Within PET-OMat-S (machine-learned potential), CrTi6C4Nb (space group P-6m2, #187) is found to have an enthalpy of formation of -0.55 eV atom⁻¹.
YScAlN3 (space group Pmmm, #47) was studied in DFT-PBE, where its enthalpy of formation equals -1.40 eV atom⁻¹.
W8CoPdSi2 (space group P422, #89) was studied in revPBE (remark: doubtful: it includes the strain energy of another functional's geometry), where its enthalpy of formation equals 0.04 eV atom⁻¹.
Within DFT-r2SCAN, Pd5CoSi2Ge (space group Pm) (remark: doubtful: it includes the strain energy of another functional's geometry) is found to have an enthalpy of formation of -0.53 eV atom⁻¹.
Within DFT-PBEsol, Pb2ZrSnO6 (space group R3m, #160) (remark: doubtful: it includes the strain energy of another functional's geometry) is found to have an enthalpy of formation of -1.99 eV atom⁻¹.
Within DFT (LDA), LaScTiBiO6 (space group Pm) (remark: doubtful: it includes the strain energy of another functional's geometry) is found to have an enthalpy of formation of -3.04 eV atom⁻¹.
Within DFT (LDA), Sr2ZrTiO6 (space group P4/mmm) is found to have an enthalpy of formation of -3.60 eV atom⁻¹.
Measurements on MnAs (kaneite, P63/mmc) find a formation enthalpy of -57.3 kJ/mol (single crystal, 298.15 K). Within PET-OMat-S (machine-learned potential), orthorhombic manganese arsenide (remark: not the ground state) is found to have an enthalpy of formation of -0.29 eV atom⁻¹.
Mn2Fe2PdNi3 (space group P4mm, #99) was studied in PET-OMat-S (machine-learned potential), where its enthalpy of formation equals -0.04 eV atom⁻¹.
Measurements on Mg2TiO4 (Fd-3m) find a formation enthalpy of -2164 kJ/mol, or -3.2041 eV/atom (298 K). inverse spinel magnesium orthotitanate (space group Imma, #74) was studied in DFT-PBE, where its enthalpy of formation equals -2.90 eV atom⁻¹.
Within LAK, Ba3HfSn2O9 (space group P4/mmm, #123) (remark: doubtful: it includes the strain energy of another functional's geometry) is found to have an enthalpy of formation of -2.97 eV atom⁻¹.
YScHf2O7 (space group C2, #5) was studied in optB88-vdW (remark: doubtful: it includes the strain energy of another functional's geometry), where its enthalpy of formation equals -3.78 eV atom⁻¹.